First-principles data

[r²SCAN] eta-carbide CMo6Ni6: reflectance (λ = 450 nm) = 61 %, reflectance (λ = 550 nm) = 61 %, reflectance (λ = 633 nm) = 68 %, reflectance (λ = 650 nm) = 69 %
[r²SCAN] SrCaSi2P4 (I-4): Sr-site Vzz = 5.46 ×10²¹ V/m², (Vxx − Vyy)/Vzz at the Sr site = 0.00, unsigned quadrupole coupling constant (QCC) of Sr = 40.3 MHz, frequency of the uppermost Sr NQR line = 6.71 MHz, Ca-site Vzz = 3.48 ×10²¹ V/m², (Vxx − Vyy)/Vzz at the Ca site = 0.00
[r²SCAN] CaHf2O6Sr (Pmc21): mean Bader effective charge QB of Sr = 1.60 e, mean Bader effective charge QB of Ca = 1.61 e, mean Bader effective charge QB of Hf = 2.69 e, mean Bader effective charge QB of O = -1.43 e
[r2SCAN+rVV10] C12H16MoO7P (P-1): mh at 12° to [100] = 17 m_e
[r²SCAN] CoGe3Y (Cmmm): real part of the relative permittivity at 633 nm = 8.8, ε2 at 633 nm = 17
[r²SCAN] AcOSe2V (C2/m): total spin moment (SOC included) = 2.01 μB per formula unit
[r2SCAN+rVV10] K2Tb2US6 (C2/m): electron effective mass in a direction tilted 2 degrees from the a axis = 13 m_e, conduction-band effective mass along b = 26 m_e
[r2SCAN+U] MnNb2O6 (C2/m): average electron effective mass = 2.10 m_e
[r2SCAN+rVV10] C18H26F12HgN2P2S2 (P-1): mean atomic volume = 9.7 Å3/atom
[r²SCAN] Ag3Zn2Ga2 (C2/m): worst-axis resistivity scaling figure of merit ρ0 × λ = 12.5 ×10⁻¹⁶ Ω m²
[r²SCAN] Pt9Ta2Zn (P4/mmm): mean Bader effective charge QB of Ta = 1.88 e, mean Bader effective charge QB of Pt = -0.50 e, mean Bader effective charge QB of Zn = 0.74 e
[r²SCAN] SrYIn4O8 (R3m): Sr-site Vzz = -0.99 ×10²¹ V/m², (Vxx − Vyy)/Vzz at the Sr site = 0.00, unsigned quadrupole coupling constant (QCC) of Sr = 7.28 MHz, frequency of the uppermost Sr NQR line = 1.21 MHz, Y-site Vzz = -9.25 ×10²¹ V/m², (Vxx − Vyy)/Vzz at the Y site = 0.00
[r²SCAN] chi-phase Re24Sc5: volume-normalised absorption cross-section of a small spherical particle in water over 400–700 nm = 7.8 μm²/μm³, volume-normalised absorption cross-section of a small spherical particle in water over 700–1350 nm = 3.1 μm²/μm³
[HSE] MgMn2Na2O6 (R-3): magnitude of the largest Mn magnetic moment within atomic spheres = 2.68 μB
[r²SCAN] BO3S3Y3 (P-1): per-atom electron population of the occupied Y(4d) states = 1.5, Y 4d-band center vs. VBM (occupied states) = -3.62 eV, per-atom electron population of the occupied B(2p) states = 1.0, B 2p-band center vs. VBM (occupied states) = -6.31 eV, per-atom electron population of the occupied O(2p) states = 4.9, O 2p-band center vs. VBM (occupied states) = -4.59 eV
[r²SCAN] CaPd2Zn10 (Fmmm): reflectance (λ = 450 nm) = 65 %, reflectance (λ = 550 nm) = 73 %, reflectance (λ = 633 nm) = 78 %, reflectance (λ = 650 nm) = 79 %